First-principles data

formula; space group; case; theory; energy gap E_g of the HSE06 starting point for one-shot GW [eV]
MnF3; P6/m; start: HSE06; DFT (HSE06); 2.15